According to hybrid DFT (HSE06), tetragonal NiCo2Fe2 (I4mm, tetragonal) has a density of states within about 0.2 eV of the Fermi energy of 0.397 states/eV per atom, a spin polarization near the Fermi level of -51.32 % and a max. atomic spin moment ms of 3.065 μ_B.
According to hybrid DFT (HSE06), a (10-11)-oriented surface of rhombohedral ZnCu6 (R-3, rhombohedral) (film 8.5 angstroms in thickness) has a calculated VBM–CBM gap of 0.00 eV.
According to r2SCAN+D3(BJ)-ATM, a (100)-oriented surface of orthorhombic V5Ti (Cmmm, orthorhombic) (film 6.5 angstroms in thickness) has a work function Φ of 4.90 eV.
According to hybrid DFT (HSE06), a (11-20)-oriented surface of trigonal Ni2PtCo3 (P3m1, trigonal) (film 5.1 angstroms in thickness) has a net spin moment of 1.41 μ_B/atom.
At the HISS level, a (010)-oriented surface of monoclinic Nb3HfC2N2 (Cm, monoclinic) (film 7.7 angstroms in thickness) shows a work function Φ of 4.12 eV.
According to DFT (r2SCAN), a neutral Si vacancy (VSi) (site 2 of 3) in monoclinic GeSi5 (P2/c, monoclinic) (48-site supercell, μ_Ge at the Ge-rich limit) has a defect formation enthalpy ΔHf of 3.87 eV.
At the mBEEF level, a (100)-oriented surface of monoclinic Bi2RbCsS4 (C2, monoclinic) (film 15.7 angstroms in thickness) shows an electron affinity of 2.76 eV.
According to r2SCAN+rVV10, neutral Al on the Nb site (AlNb) (next to 1 Al, 8 Co and 5 Nb) in tetragonal AlCoRuNb (P4mm, tetragonal) (48 atoms/cell) (remark: not the ground state) has a density of states within about 0.4 eV of the Fermi energy of 0.453 states/eV per atom, a spin polarization near the Fermi level of 38.25 %, a net spin magnetization integrated over the cell of 13.18 μ_B and a max. atomic spin moment ms of 1.642 μ_B.
At the r2SCAN+D3(BJ) level, a substitutional Hg impurity at the Zn site (HgZn) in beta-ZnC2O4 (site fraction 1/6) shows a calculated largest Eg near the Fermi energy of 3.455 eV and a calculated electronic gap between occupied and empty levels of 3.455 eV.
At the hybrid DFT (HSE06) level, monoclinic Ga4Cu2P2SeS3 (C2, monoclinic) shows a theoretical density of 4.459 g/cc, a mean nearest-neighbour distance of 2.334 Å, a length of lattice vector a of 5.400 Å, a unit cell dimension b of 16.43 Å, a c of 5.400 Å and a β (conventional cell) of 90.28 deg.
According to EV93, a (101)-oriented surface of tetragonal In4CuAu (P4/mmm, tetragonal) (film 11.1 angstroms in thickness) has a density of states within about 0.2 eV of the Fermi energy of 0.457 states/eV per atom.
According to r2SCAN+rVV10, a neutral Co vacancy (VCo) (site 1 of 2) in monoclinic Co2Ru7Mo (Cm, monoclinic) (30 atoms/cell) has a density of states within about 0.4 eV of the Fermi energy of 1.016 states/eV per atom.